First-principles data

rev-vdW-DF2//r2SCAN+rVV10 run on β-Si3N4(0001), surface coverage 6.0 NH2 nm⁻² and 6.0 NH nm⁻², reaction N-H* + SiMe2(NMe2)2 → N-SiMe2(NMe2)* + HNMe2 (first ligand exchange), 1.50 nm² cell (remark: not checked against measurements) finished: adsorption energy before reaction (negative if bound) = -0.53 eV, reaction energy ΔE, separated reactants → separated products = -0.30 eV, E(separated products, best site found) − E(separated reactants) = -0.37 eV, product-complex energy relative to the separated reactants (products adsorbed, not yet desorbed) = -0.60 eV, desorption energy of the gas-phase product = 0.30 eV
r²SCAN run on a-InGaZnO (In:Ga:Zn = 1:2:1), Ga atom (bonded to 4 O; 3.72 Å from the defect) (the lower in coupling of 2 such) at an O vacancy (charge 0; the missing O was bonded to 3 In and 1 Ga; nearest metals In at 1.3 Å, Ga at 2.0 Å, In at 2.4 Å, In at 2.5 Å and Zn at 3.1 Å) (remark: such values missed their lab check; a learned potential made the glass; the sign means little, as η is near 1) finished: ⁷¹Ga quadrupole coupling constant (C_Q) = 18.2 MHz, quadrupole asymmetry parameter η = 0.93
r2SCAN+rVV10 with PBEsol's Born charges and ε∞ run on perovskite CaTiO3, (001) film clamped to the lattice of SrVO3, space group P21/m, pseudocubic axes a ≤ b, single domain at 0 K and fixed strain (remark: this method missed its lab check; functionals disagree over twofold along one direction; r2SCAN+rVV10 overestimates undoped CaTiO3's permittivity) finished: lowest principal static dielectric constant = 367, principal static dielectric constant ε2 (ε1 ≤ ε2 ≤ ε3) = 840, largest principal static dielectric constant = 1160
r2SCAN ΔSCF run on a-InGaZnO (In:Ga:Zn = 10:1:1), O atom (neighbours Ga at 1.89 Å (which has 4 O), Zn at 2.17 Å (4 O), In at 2.18 Å (5 O), In at 2.32 Å (5 O); 2.42 Å from the defect) at an O vacancy (charge +2; the missing O was bonded to 2 In, 1 Ga and 1 Zn; nearest metals Zn at 1.9 Å, In at 2.3 Å, In at 2.5 Å, Ga at 2.5 Å and Ga at 3.6 Å) (remark: not checked against measurements; a learned potential made the glass; without the cell's charged background, about 0.2 eV higher per unit of positive charge) finished: ΔEB(O 1s) with respect to the pristine-film O average = 0.69 eV